r²SCAN+rVV10 with HSE06 band edges predicts that Si on In's site in zinc-blende InP [F-43m] (remark: this method missed its lab check) has a highest stable charge of 1 e and a lowest stable charge of 0.00 e. r²SCAN with HSE06 band edges predicts that Cl substituting for O (ClO) in tetragonal zirconia (remark: a further charge may be stable; this method missed its lab check) has a highest stable charge of 1 e and a lowest stable charge of -1 e. r²SCAN with HSE06 band edges gives Sn substituting for P (SnP) in zinc-blende aluminum phosphide [No. 216] (remark: a charge may not be stable; this method missed its lab check) a highest stable charge of 2 e. r²SCAN with HSE06 band edges gives F substituting for N (FN) in orthorhombic disilicon dinitride oxide [No. 36] a highest stable charge of 2 e and a lowest stable charge of -2 e. r²SCAN with HSE06 band edges gives K on Ga's site in zinc-blende GaAs [F-43m] (remark: a further charge may be stable) a highest stable charge of 0.00 e and a lowest stable charge of -2 e. HSE06 gives Sb on Sn's site in α-SnO [P4/nmm] (remark: a further charge may be stable; this method missed its lab check) a highest stable charge of 1 e and a lowest stable charge of 0.00 e. HSE06 gives a Zn interstitial defect (Zn(i)) in FeSi-type ruthenium monosilicide [No. 198] (remark: a lower state may be missing; a further charge may be stable; this method missed its lab check) a highest stable charge of 2 e and a lowest stable charge of 0.00 e. r²SCAN+rVV10 with HSE06 band edges predicts that Mo substituting for Cd (MoCd) in hexagonal cadmium sulfide (remark: a further charge may be stable) has a highest stable charge of 2 e and a lowest stable charge of 0.00 e.